SnSi5C6 (Pmm2)
functional: GFN1-xTB (tight binding)
longitudinal speed of sound in a polycrystal: 9.542 km/s
transverse speed of sound in a polycrystal: 5.581 km/s
elastic Debye temperature: 815.1 K

Rh2CdIn3 (Fmmm)
functional: HSE06 hybrid DFT
longitudinal speed of sound in a polycrystal: 4.436 km/s
transverse speed of sound in a polycrystal: 2.381 km/s
elastic Debye temperature: 286.9 K

CuPdHfY (#216)
functional: SevenNet-0 (machine-learned potential)
longitudinal speed of sound in a polycrystal: 3.791 km/s
transverse speed of sound in a polycrystal: 1.607 km/s
elastic Debye temperature: 201.5 K

Ga<sub>2</sub>BP<sub>3</sub> (#44)
functional: DFT (PBEsol)
longitudinal speed of sound in a polycrystal: 7.072 km/s
transverse speed of sound in a polycrystal: 4.229 km/s
elastic Debye temperature: 543.5 K